{"formula": "GaAlSb₂", "sg": "Pmm2, no. 25", "xc": "DFT-r2SCAN", "ρ [g/cm^3]": 4.836, "mean nearest-neighbour distance [angstrom]": 2.663, "unit cell dimension a [angstrom]": 4.356, "unit-cell edge length b [angstrom]": 13.08, "unit-cell parameter c [angstrom]": 6.152, "average Sb-site bond length (4 nearest neighbors) [angstrom]": 2.667}